ordered Ga0.75Al0.25P (P-43m), Pd_Ga, an ordered alloy
functional: r²SCAN
minimum Pd–P interatomic distance in charge state -2: 2.35 Å
displacement of Pd from the lattice site in charge state -2: 0.02 Å
minimum Pd–P interatomic distance in charge state -3: 2.33 Å
displacement of Pd from the lattice site in charge state -3: 0.02 Å